First-principles data

crystal & space group & system & functional & surface energy per unit area [J m-2] \\
\hline
TiAsTe & Immm, orthorhombic & (011) face & r2SCAN+rVV10 & 0.59 \\